DFT results

| crystal | symmetry | system | method | remark | result |
|---|---|---|---|---|---|
| Lu4N3 | I4/mmm | - | DFT-PBEsol | - | softest optical mode frequency at q = 0 (negative if unstable) 122.5 cm⁻¹; phonon-limited basal-plane resistivity at 300 K 24.35 micro-ohm cm; phonon-limited electrical resistivity ρ$_c$ at 300 K 27.98 micro-ohm cm; electron-phonon coupling constant λ 0.273; electron mean free path λ (300 K) 8.773 nm |
| CaHOBr | P6$_3$mc, hexagonal | - | DFT-PBEsol | - | softest optical mode frequency at q = 0 (negative if unstable) 48.63 cm⁻¹ |
| Mg$_2$LaCuP$_3$ | P6$_3$/mmc, hexagonal | - | PET-MAD-S 1.6 (machine-learned potential) | - | softest optical mode frequency at q = 0 (negative if unstable) 24.71 cm⁻¹ |
| MgBeZn$_2$Te$_4$ | R3m, rhombohedral | -0.8% (10$\bar{1}$0) biaxial strain | DFT-PBEsol | - | softest optical mode frequency at q = 0 (negative if unstable) 30.52 cm⁻¹ |
| scheelite lutetium orthovanadate | - | +1.2% (110) biaxial strain | DFT (r2SCAN) | - | softest optical mode frequency at q = 0 (negative if unstable) 107.7 cm⁻¹; average high-frequency dielectric constant 4.804; orientationally averaged refractive index in the long-wavelength limit 2.192 |
| Ge$_3$SSe$_5$ | P3m1, trigonal | at the lattice parameters of Sn$_3$SSe$_5$ | rVV10 | - | softest optical mode frequency at q = 0 (negative if unstable) -32.82 cm⁻¹ |
| La$_2$S$_2$BrI | Pmm2, orthorhombic | - | MACE-MPA-0+D3(BJ) (machine-learned potential) | doubtful: it relaxed to a cell whose proportions differ from the given one's by over 8% | softest optical mode frequency at q = 0 (negative if unstable) 14.17 cm⁻¹ |
| In$_5$Ga$_2$P$_7$ | I$\bar{4}$m2, tetragonal | - | DFT (r2SCAN) | - | softest optical mode frequency at q = 0 (negative if unstable) 46.14 cm⁻¹ |